MgZn3O4 (Cm), (100) biaxial strain, ε = -1.5% | GGA-PBE | hole conductivity effective mass (directional harmonic mean) 0.705 m_e | elastic strain energy 3.643 meV per atom | half-trace of the in-plane stress tensor (compression negative) -3.209 GPa
wurtzite AlAs (P63mc), with the lattice vectors of GaAs | GFN1-xTB (tight binding) | VRH shear modulus G 25.51 GPa | E_Hill 60.84 GPa | elastic stiffness constant C11 69.56 GPa | elastic stiffness constant C12 18.12 GPa | elastic stiffness constant C13 8.81 GPa | elastic stiffness constant C33 86.44 GPa; vs experiment: unstrained AlAs (F-43m): shear modulus = 42.4 GPa, Young's modulus = 116 GPa
BiPS4 (Cmcm) | LAK | heat of formation -0.35 eV/atom
Zn2AsBr (R3m) | PET-OMat-S (machine-learned potential) (remark: doubtful: it relaxed to a cell whose proportions differ from the given one's by over 8%) | VRH shear modulus G 15.50 GPa | E_Hill 38.31 GPa | elastic stiffness constant C11 70.80 GPa | elastic stiffness constant C12 34.66 GPa | elastic stiffness constant C13 5.06 GPa | elastic stiffness constant C33 26.30 GPa
Cs3Cl2Br (Immm) | GGA-PBEsol | CBM effective mass 0.39 m_e
WSSe (P3m1), +0.75% uniaxial deformation along [11-20] | PBE+D3(BJ) | hole conductivity effective mass (directional harmonic mean) 0.710 m_e
Ge2Bi2Te5 (Cm), +2% biaxial strain in the (010) plane | GGA-PBEsol | hole conductivity effective mass (directional harmonic mean) 0.308 m_e | elastic strain energy 5.346 meV per atom | half-trace of the in-plane stress tensor (compression negative) 1.333 GPa
InGa2PAs2 (P3m1), uniaxially strained by +3% along [11-20], zero transverse strain | PET-OMat-S (machine-learned potential) (remark: without LO-TO splitting) | ω_max(Γ) 305 cm⁻¹
sphalerite (ZnS), +0.8% uniaxial deformation along [111] | GGA-PBEsol | elastic strain energy 0.396 meV per atom | uniaxial stress (tension positive) 0.967 GPa
Pb3GeSn2 (P3m1) | PET-MAD-S 1.6 (machine-learned potential) | VRH shear modulus G 15.52 GPa | E_Hill 41.09 GPa | elastic stiffness constant C11 62.22 GPa | elastic stiffness constant C12 28.84 GPa | elastic stiffness constant C13 25.13 GPa | elastic stiffness constant C33 66.49 GPa
Al4PAs3 (Pmm2) | SCAN | hole conductivity effective mass (directional harmonic mean) 0.315 m_e
Ru3Co2Ni (P-3m1), with the lattice vectors of Fe3Co2Ni | GGA-PBEsol | net magnetic moment μ 0.47 Bohr magnetons per atom
Sr2AlBiO6 (Fm-3m), with the lattice vectors of Sr2AlTaO6 | GGA-PBE | calculated energy gap 0.58 eV
rock-salt CsBr (Fm-3m) | GGA-PBE | mean clamped-ion dielectric constant 2.499; vs experiment: CsBr (Pm-3m): electronic permittivity = 2.78
Ge2V2Te5 (P-3m1), P-3m1 ordering, 0% unlike pairs | rVV10 (remark: doubtful) | density of states within about 0.4 eV of the Fermi energy 0.756 states/eV per atom | degree of spin polarisation around EF 63.42 %
Pb2TiSnO6 (Amm2) | GGA-PBEsol (remark: doubtful: the cell's symmetry or starting geometry may have kept it from a lower structure) | hole conductivity effective mass (directional harmonic mean) 0.625 m_e